Computed values

[r2SCAN+rVV10] Rb3PaNp2S6 (space group C2/m): volume = 28.1 Å³/atom
[r2SCAN+rVV10] TlZrPS5 (space group P-1): volume = 25.2 Å³/atom
[r²SCAN] Li2LaNpO2Se2 (space group P4mm): volume = 18.5 Å³/atom
[r2SCAN+rVV10] Sr10Bi3Sb3 (space group P-62m): volume = 37.0 Å³/atom
[r²SCAN] Sc5Rh4Si10 (space group P4/mbm): volume = 16.2 Å³/atom
[r²SCAN] Ta2Mo13 (space group P-1): volume = 15.9 Å³/atom
[r2SCAN+rVV10] TlAcSnCl6 (space group P42nm): volume = 35.3 Å³/atom
[r²SCAN] La2Rh4GaGe3 (space group P-4m2): volume = 18.6 Å³/atom